Calculated properties

| Formula | Symmetry | Case | Theory | Remark | E_vac − E_CBM [eV] | observed |
|---|---|---|---|---|---|---|
| (100)-oriented orthorhombic GeSi₅ surface | Imm2 | H-capped slab of thickness 5.8 Å | DFT (PBEsol) | - | 3.43 | - |
| (112̄0)-oriented CuPt-ordered In₀.₅Ga₀.₅As surface | R3m | t_film = 12.5 Å | DFT (PBEsol) | - | 4.16 | - |
| (112̄0)-oriented rhombohedral ZnHgSeTe surface | R3m | t_film = 6.5 Å | revPBE | - | 3.78 | - |
| tetragonal TeO₂ (tellurium(IV) oxide) | P4₃2₁2 | (101) surface plane, t_film = 8.1 Å | DFT (PBE) | - | 3.68 | - |
| monoclinic BeSnS₂ | Cm | isolated sheet, 2-layer-thick film | HSE06@PBE | doubtful | 4.18 | - |
| BiGaTa2Se8 | P2 | sheet, 1 layer | DFT (PBE) | - | 5.19 | - |
| Bi₃SbTe₄Se₂ | - | isolated sheet | DFT (PBEsol) | - | 4.67 | - |
| (100)-oriented orthorhombic SnPbSTe surface | Pmmn | t_film = 8.7 Å | DFT (PBEsol) | - | 3.85 | - |
| (112̄0)-oriented rhombohedral RbCsClI surface | R3m | t_film = 5.1 Å | vdW-DF-cx | - | 0.86 | - |
| gamma-gallium monoselenide | R3m | isolated sheet, 2-layer-thick film | r2SCAN+D4 | - | 3.64 | GaSe (phase not stated): electron affinity 3.35 eV |
| Pb4SnS5 | R-3m | (11-20) surface, 6.3 Å film | DFT (PBE) | - | 3.86 | - |
| MoSSe | - | P on the S site in a sheet, P doping level: 12.5% | HSE06@PBE | doubtful | 5.32 | - |